First-principles data

At the DFT (PBEsol) level, ordered Sr1.5Ca0.5Mg (P4/mmm) shows a ΔEf of -0.04 eV per atom.